[r2SCAN meta-GGA] a-InGaZnO4 at a low density of 5.24 g/cm³, O atom (bonded to 2 In and 2 Zn; 2.44 Å from the defect) at interstitial H (charge -1; as H on metal; nearest metals Zn at 1.8 Å, In at 1.9 Å, Zn at 2.7 Å, Ga at 2.7 Å and In at 2.8 Å) (remark: not checked against measurements; a learned potential made the glass; usually not the lowest form at this charge; includes a lasting rearrangement of the glass; without the cell's charged background, about 0.2 eV higher per unit of positive charge; with the core hole its sign may differ): O 1s binding energy shift in the initial-state approximation, relative to the O mean in the pristine film = 0.07 eV, defect-induced initial-state shift in the O 1s binding energy of the same atom = -0.26 eV